{"formula": "SrCoOS", "sg": "P63mc", "xc": "r2SCAN", "energy gain of the lowest magnetic state found (collinear or noncollinear) over the trial's own order [meV per magnetic atom]": 2.1, "energy gain of noncollinear order at fixed geometry [meV per magnetic atom]": 0.0, "stabilisation energy of non-collinear magnetic order with respect to the lowest-energy collinear order [meV per magnetic atom]": 0.0, "E(lowest coplanar or collinear) − E(noncoplanar) [meV per magnetic atom]": 0.0, "energy of the FM state above the lowest magnetic order (collinear or noncollinear) [meV per magnetic atom]": 20, "net magnetization μ₀M with unconstrained spin directions [T]": 0.00}